{"formula": "LaInSnBi", "sg": "Pmmm, #47", "xc": "r²SCAN+rVV10", "CIE 1976 lightness": 85, "CIELAB a*": 1, "yellowness (b*)": 5, "chroma (C*_ab)": 5}
{"formula": "YTe", "sg": "P6_3/mmc, #194", "xc": "r²SCAN+rVV10", "CIE 1976 lightness": 70, "CIELAB a*": 12, "yellowness (b*)": 36, "chroma (C*_ab)": 38}